Within PBE0@PBE, HfZrGeSiO₈ (I4̄, no. 82) is found to have a calculated band gap of 7.2 eV.
A (0 0 1)-oriented surface of cassiterite (SnO₂) (thickness t = 8.0 Å) was studied in PBEsol, where its calculated band gap equals 0.5 eV. In the lab, bulk SnO2 (rutile, P42/mnm) shows a band gap of 3.59 eV (direct forbidden).
A (112̄0)-oriented surface of hexagonal Y₂O₃ (P3̄m1, no. 164) (thickness t = 7.3 Å) was studied in PBEsol, where its ionization energy equals 4.4 eV.
The neutral point defect Sbᵢ in GeSb₂S₂Te₂ (R3m, no. 160) (28-atom host supercell, chemical potentials taken from the elemental phases) was studied in rev-vdW-DF2, where its defect formation energy equals 1.7 eV.